Computed values

compound & symmetry & theory & remark & result \\
\hline
Pr$_{2}$AlNiO$_{6}$ & R$\bar{3}$ & GGA-PBEsol & doubtful & mean Ni–neighbor distance (6 nearest neighbors) 2.007 Å \\
NiCoMg$_4$O$_6$ & C2/m, no. 12 & HSE06 & - & mean Ni–neighbor distance (6 nearest neighbors) 2.108 Å; mean Co–neighbor distance (6 nearest neighbors) 2.123 Å \\